DFT results

[r2SCAN+rVV10] Cmcm CaAg (010) on a Pm-3m LaZn (111) substrate: work of interfacial separation = 1.52 J/m², shortest nearest-neighbour distance across the interface = 2.63 Å, Φ(CaAg) − Φ(LaZn) = -0.36 eV
[r2SCAN+rVV10 with HSE06 band edges] Pnma YScO₃ (100) on a F-43m GaN (110) substrate: valence-band edge of YScO₃ above that of GaN = -1.53 eV, conduction-band edge of YScO₃ above that of GaN = 1.77 eV
[r2SCAN with hybrid band edges] La₀.₅Ta₀.₅O₁.₂₂N₀.₅₂/3C-SiC (remark: a learned potential made the glass; this method failed its lab check): ΔE_c (La₀.₅Ta₀.₅O₁.₂₂N₀.₅₂ minus 3C-SiC) = 1.089 eV, ΔE_v (barrier for holes from 3C-SiC into La₀.₅Ta₀.₅O₁.₂₂N₀.₅₂) = 0.935 eV
[r2SCAN+rVV10] Im-3m Ta (110) on a P-3m1 Ge₂Sb₂Te₅ (0001) substrate: shortest nearest-neighbour distance across the interface = 2.73 Å, interface dipole Δ = 0.45 eV